Simulation summary

1. freestanding TiO2 thin film with (001) surfaces and 7 cation layers derived from the orthorhombic α-PbO2-type structure (Pbcn), hkl relative to a 4.5 Å × 5.5 Å × 4.9 Å cell, unpassivated: LDA on r²SCAN+rVV10 geometries (remark: not checked against measurements; these methods wrongly put other TiO2 phases below rutile) ΔE vs. bulk rutile (P42/mnm) 294.1 meV per cation, energy of the parent bulk crystal relative to bulk rutile (P42/mnm) -28.2 meV per cation